## ordered W0.25Mo0.75Se2 (Pm)
r2SCAN+D3(BJ) results
ρ: 7.272 g/cm3
⟨dNN⟩: 2.536 Å
lattice parameter a: 5.923 Å
lattice parameter b: 3.296 Å
unit-cell edge length c: 12.94 Å
β (conventional cell): 94.13 deg

## ordered Mg0.5Cd0.5S0.5Se0.5 (Pmm2), -1% biaxial strain in the (001) plane
GW (G₀W₀@PBE) results
theoretical band gap: 2.78 eV

## AgIn (P-6m2)
GGA-PBE results
atomic volume: 21.4 Å³/atom

## Ag3Cu3Sn2 (Pmm2)
PBEsol+D3 results
remark: doubtful: it includes the strain energy of another functional's geometry
E_f: -0.04 eV per atom

## ordered GeS0.2Te0.8 (I4/mmm)
PET-OMAD-S (machine-learned potential) results
atomic volume: 24.4 Å³/atom

## WCu5 (P6322), at 3 GPa
EAM (force field) results
atomic volume: 12.2 Å³/atom

## CoRuSi4 (R-3m), at 1.5 GPa
MACE-MPA-0 (machine-learned potential) results
atomic volume: 13.9 Å³/atom

## CaCo2Pb9 (P6/mmm), on the lattice of CaMg9Co2
DFT-LDA results
density of states within about 0.4 eV of the Fermi energy: 0.651 states/eV per atom